PET-OMat-S (machine-learned potential) predicts that Au$_{3}$RhTiHf [P4mm, No. 99] (superlattice, 1/1 stacking) has a volume of 17 Å^3/atom.